{"formula": "C10H28Cl2N2O2S2", "sg": "P-1", "xc": "r²SCAN+rVV10", "electron effective mass m* along a direction tilted 13° from the reciprocal axis b* [m₀]": 1.2, "me* at 14° from a [m₀]": 1.9, "electron m* at 4° relative to the a–b plane normal [m₀]": 5.2}
{"formula": "Na3RuBr7", "sg": "Cm", "xc": "r²SCAN+rVV10", "electron effective mass along a [m₀]": 2.1, "electron effective mass me* along the b direction [m₀]": 4.2}
{"formula": "Cs2Fe(CO3)2", "sg": "C2/m, No. 12", "xc": "r²SCAN+U", "electron effective mass me* along the b direction [m₀]": 2.5}
{"formula": "C14H9BrN2", "sg": "P21, No. 4", "xc": "r²SCAN+rVV10", "electron effective mass me* along the b direction [m₀]": 5.8, "electron effective mass at 5° from the normal to the bc plane [m₀]": 26}